{"formula": "non-crystalline SiO2 with 4.1 surface OH groups per square nanometer", "case": "reaction O-[C4H12NSi]* + WCl5 → O-WCl4* + [C4H12NSi]Cl at a full inhibitor layer of bis(dimethylamino)dimethylsilane (bound by SiMe2(NMe2)2 + H* → SiC4H12N* + C2H7N; 2.1 per nm²), in-plane cell area 1.45 nm², pressure of the gas 10 Pa", "xc": "transition-state theory on optB88-vdW//r²SCAN+rVV10", "remark": "not checked against measurements; one patch of a glass that a learned potential made; the slab has a lower form; with estimated vibrations", "log10(k/s⁻¹) from the adsorbed state at 400 °C": -7.9}